Crystal; Symmetry; Functional; Result
ordered CuAlS0.5Te1.5; C2, no. 5; mBEEF; mean electron mass 0.21 electron masses
TiNb2GaC3; R3m; PBEsol; density of states within about 0.2 eV of the Fermi level 0.633 states/eV per atom
CuZnGa; P-62m; r2SCAN; density of states within about 0.2 eV of the Fermi level 0.204 states/eV per atom
Nb5Mn; P4/mmm; MACE-MPA-0 (machine-learned potential); volume 17.0 Å³ per atom